Simulation summary

| crystal | symmetry | case | method | remark | result |
|---|---|---|---|---|---|
| zinc-blende SiGe | - | rhenium atom occupying a silicon lattice site, chemically ordered alloy, most stable configuration at every charge state | DFT-r2SCAN | not checked against measurements | relaxation volume of the defect with charge -1, electron chemical potential at the VBM 2.6 Å^3; defect relaxation volume in charge state -1 at E_F = E_CBM 5.4 Å^3; change in formation energy per unit tensile biaxial strain in the (001) plane for charge state -1 with the Fermi level at the valence band maximum -18 meV/%; dE_f/dε (uniaxial stress ∥ [110], tensile ε > 0, q = -1, E_F = E_VBM) -9 meV/% |
| HfO2 | Pca21 | scandium–fluorine complex (Sc_Hf–F_O), ground-state configuration in each charge state | DFT-HSE06 | not checked against measurements | relaxation volume of the defect with charge -2, electron chemical potential at the VBM 5.2 Å^3; defect relaxation volume in charge state -2 at E_F = E_CBM 2.4 Å^3; change in formation energy per unit tensile biaxial strain in the (001) plane for charge state -2 with the Fermi level at the valence band maximum 6 meV/%; dE_f/dε (uniaxial stress ∥ [100], tensile ε > 0, q = -2, E_F = E_VBM) 36 meV/% |